Calculated properties

| formula | space group | case | method | result |
|---|---|---|---|---|
| AsMg₂Na₂Sb | P4mm | 1/1 SL | PBEsol | hole mass (harmonic mean over directions) 0.432 m_e; shear modulus (Hill average) 18.33 GPa; Young's modulus (Hill average) 46.11 GPa; highest zone-centre vibration of the computed cell 292.2 cm⁻¹; Poisson's ratio (Hill average) 0.257; longitudinal speed of sound in a polycrystal 4.162 km/s |
| MgP2O6 | C2/m | - | r2SCAN+D3(BJ) | hole mass (harmonic mean over directions) 2.031 m_e |